Simulation summary

Task: estimate the LC-ωPBE result for Cu2HgGeSSe3 (space group Cm).
Answer: calculated Eg 5.17 eV

Q: What does HSE03 give for the (010) surface of Mg2C3 (space group C2/m) (11.6 Å film)?
A: The calculated Eg is 2.28 eV.

Q: What does hybrid DFT (HSE06) give for LaCo4B4 (space group P42/n)?
A: The calculated Eg is 0.00 eV.

Q: What does hybrid DFT (HSE06) give for La3YO6 (space group Cm)?
A: The calculated Eg is 5.39 eV.

Q: What does DFT-LDA give for the (100) surface of KAg2VO4 (space group I-42m) (5.8 Å film)?
A: The calculated Eg is 1.01 eV.

Task: estimate the BEEF-vdW result for La2ZnCd2Ga2 (space group Cm).
Answer: calculated Eg 0.00 eV

Task: estimate the DFT (r2SCAN) result for a (001) slab of Zr2RhAu6 (space group C2/m) (12.5 Å thin film).
Answer: calculated Eg 0.00 eV

Q: What does hybrid DFT (HSE06) give for a (11-20) slab of In5N3P2 (space group R3m) (3.7 Å thin film)?
A: The calculated Eg is 2.24 eV.

Q: What does hybrid DFT (HSE06) give for BaSrTi2O6 (space group R3m)?
A: The calculated Eg is 3.84 eV.
In the lab, Ba0.5Sr0.5TiO3 (alloy, Pm-3m) shows an optical gap of 3.2 eV (film, spin-coated at 8000 rpm on Si, annealed at 850 C, Tauc plot from reflectance).

Task: estimate the DFT (PBEsol) result for the (101) surface of tetragonal Fe2B (space group I4/mcm) (4.8 Å film).
Answer: calculated Eg 0.00 eV
In the lab, bulk Fe2B (I4/mcm) shows a band gap of 0 eV (a metal, no gap).

Task: estimate the DFT (PBEsol) result for a (110) slab of Mn5Si (space group P4/mmm) (5.8 Å thin film) (remark: doubtful).
Answer: calculated Eg 0.00 eV

Q: What does HISS give for a (010) slab of PdAgS4 (space group P2/c) (11.6 Å thin film)?
A: The calculated Eg is 0.00 eV.